Compound & Space group & Functional & Mean Bader charge (Sr) [e] & Mean Bader charge (Sn) [e] & Mean Bader charge (F) [e] \\
\hline
monoclinic SrSn$_{2}$F$_{6}$ & C2/c & DFT-r2SCAN & 1.75 & 1.55 & -0.81 \\